Simulation summary

orthorhombic KTlCdSnTe4 [No. 23]
functional: r²SCAN+SOC
energy of formation: -0.58 eV/atom